{"compound": "(011)-oriented orthorhombic BaYCuS3 surface", "space_group": "Cmcm, #63", "method": "DFT (r2SCAN)", "surface energy σ [J/m2]": 0.58}
{"compound": "(021)-oriented orthorhombic bismuth oxysulfide surface", "space_group": "Pnnm, #58", "method": "r²SCAN+rVV10", "surface energy σ [J/m2]": 0.68}
{"compound": "(01-11)-oriented trigonal CaZn2N2 surface", "space_group": "P-3m1, #164", "method": "DFT (r2SCAN)", "surface energy σ [J/m2]": 1.17}
{"compound": "(102)-oriented tetragonal LaMg2H7 surface", "space_group": "P41212, #92", "method": "DFT (r2SCAN)", "surface energy σ [J/m2]": 0.64}
{"compound": "(011)-oriented orthorhombic Zr2Al3 surface", "space_group": "Fdd2, #43", "method": "DFT (r2SCAN)", "surface energy σ [J/m2]": 2.00}
{"compound": "(130)-oriented orthorhombic CsLuCdTe3 surface", "space_group": "Cmcm, #63", "method": "r²SCAN+rVV10", "surface energy σ [J/m2]": 0.39}
{"compound": "TcNi", "space_group": "I41/amd", "system": "(001) surface, no spin", "method": "DFT (r2SCAN)", "surface energy σ [J/m2]": 2.88}
{"compound": "BeGeN2", "space_group": "Pna21", "system": "(210) surface", "method": "r²SCAN+rVV10", "remark": "may be polar", "surface energy σ [J/m2]": 2.57}
{"compound": "(10-11)-oriented hexagonal Mn3N surface", "space_group": "P6322, #182", "method": "DFT (r2SCAN)", "surface energy σ [J/m2]": 1.65}
{"compound": "(20-1)-oriented monoclinic Ba2CrO5 surface", "space_group": "C2/m, #12", "system": "without spin polarization", "method": "DFT (r2SCAN)", "surface energy σ [J/m2]": 0.35}
{"compound": "(110)-oriented cubic Sc4PdZn3 surface", "space_group": "Im-3m, #229", "method": "DFT (r2SCAN)", "surface energy σ [J/m2]": 1.41}
{"compound": "SmMoFe11", "space_group": "Imm2", "system": "(001) surface", "method": "DFT (r2SCAN)", "surface energy σ [J/m2]": 2.17}
{"compound": "(103)-oriented tetragonal BeAl2S4 surface", "space_group": "I-42m, #121", "method": "DFT (r2SCAN)", "surface energy σ [J/m2]": 0.62}
{"compound": "(02-21)-oriented rhombohedral RbNa2YI6 surface", "space_group": "R3, #146", "method": "r²SCAN+rVV10", "surface energy σ [J/m2]": 0.22}
{"compound": "(11-20)-oriented hexagonal Rb2Te2 surface", "space_group": "P-62m, #189", "method": "r²SCAN+rVV10", "remark": "may be polar", "surface energy σ [J/m2]": 0.30}
{"compound": "(001)-oriented epsilon-tricopper antimonide surface", "method": "DFT (r2SCAN)", "surface energy σ [J/m2]": 0.35}
{"compound": "(010)-oriented orthorhombic Ba10Gd3Y2Cu15O35 surface", "space_group": "Pmmm, #47", "method": "DFT (r2SCAN)", "surface energy σ [J/m2]": 0.78}
{"compound": "(112)-oriented tetragonal FeCoAl2 surface", "space_group": "P4/mmm, #123", "method": "DFT (r2SCAN)", "surface energy σ [J/m2]": 2.29}
{"compound": "(130)-oriented orthorhombic Tm2NiSn6 surface", "space_group": "Cmmm, #65", "system": "without spin polarization", "method": "r²SCAN+rVV10", "surface energy σ [J/m2]": 1.05}
{"compound": "(001)-oriented tetragonal Ti4AlSi7 surface", "space_group": "I-4m2, #119", "method": "DFT (r2SCAN)", "surface energy σ [J/m2]": 1.76}
{"compound": "(102)-oriented tetragonal ZnBe3Se4 surface", "space_group": "I-42m, #121", "method": "DFT (r2SCAN)", "surface energy σ [J/m2]": 0.50}
{"compound": "(10-2)-oriented monoclinic Na2CrF4 surface", "space_group": "P21/c, #14", "method": "DFT (r2SCAN)", "surface energy σ [J/m2]": 0.27}
{"compound": "(21-30)-oriented 6H hexagonal perovskite Ba3Cr2MoO9 surface", "method": "DFT (r2SCAN)", "surface energy σ [J/m2]": 1.23}
{"compound": "(011)-oriented orthorhombic Pt4Si surface", "space_group": "Pbcm, #57", "method": "DFT (r2SCAN)", "surface energy σ [J/m2]": 1.49}